{"compound": "CHC(C)CHCHC adsorbed on Al-terminated Ni2Al3(10-11)", "method": "rev-vdW-DF2", "minimum bond length from adsorbed-species carbon to surface aluminum [Å]": 1.96, "length of the longest C-C bond within the adsorbed species [Å]": 1.50, "carbon–hydrogen bond length in the adsorbate [Å]": 1.10}